PBEsol gives monoclinic ZnCd₆S₇ (space group Cm, monoclinic) a V/N of 23.9 A^3/atom.
HSE06@PBE gives orthorhombic Al₄PAs₃ (space group Pmm2, orthorhombic) ((001) biaxial strain, ε = +1%) a calculated lowest direct band-gap energy E_dir of 1.996 eV.
Stillinger-Weber (force field) gives rhombohedral Cd₂SSe (space group R3m, rhombohedral) ((0001) biaxial strain, ε = +1.5%) a V/N of 26.8 A^3/atom.
PBE+U gives hexagonal Zn₃NiRbF₉ (space group P6̄c2, hexagonal) a net magnetic moment μ of 0.14 μB per atom.
PBEsol predicts that Pt has a D(E) averaged from about 0.2 eV below to about 0.2 eV above EF of 1.780 states/eV per atom, a ⟨vF⟩ of 4.322 10⁵ m/s, a Voigt–Reuss–Hill shear modulus of 64.80 GPa, an E_VRH of 180.7 GPa, an elastic constant C11 of 351.8 GPa and an elastic constant C12 of 251.7 GPa. When Pt (Fm-3m) is measured, the shear modulus is 60.9 GPa (annealed), the Young's modulus is 170 GPa (fcc, 293 K), the C11 is 347 GPa (fcc) and the C12 is 251 GPa (fcc).
PBE gives hexagonal Co₃Hf₃GeSi₂ (space group P6̄2m, hexagonal) (in the unit cell of Ti₃Co₃GeSi₂) a D(E) averaged from about 0.2 eV below to about 0.2 eV above EF of 0.598 states/eV per atom.
PBE+D3(BJ) predicts that ZrCl3 (space group P-31m) has a lattice parameter a of 6.069 Å, a c lattice constant of 6.045 Å, a mass density of 3.403 g cm⁻³ and a mean nearest-neighbour (NN) spacing of 2.536 Å. When ZrCl3 (phase not stated) is measured, the density is 3 g/cm³ (291 K).
AM05 predicts that monoclinic Zn₂Hg₂BeO₅ (space group C2/m, monoclinic) has a D(E) averaged from about 0.2 eV below to about 0.2 eV above EF of 0.092 states/eV per atom.